* FeMn (Pm-3m), under uniaxial strain of -3% in the [111] direction: PBEsol volume 10.5 Å³/atom
* B2NP (P3m1): LDA volume 8.6 Å³/atom